{"compound": "NaLi2MnP2", "space_group": "I-42d", "method": "r2SCAN", "density [g/cm³]": 2.34, "energy above competing phases [meV/atom]": 118, "cohesive energy [eV/atom]": 2.98, "states at Fermi level [per eV per atom]": 0.21}
{"compound": "Y3Sc2Ga3", "space_group": "P63/mcm", "method": "PBE", "net moment [μB per atom]": 0.00}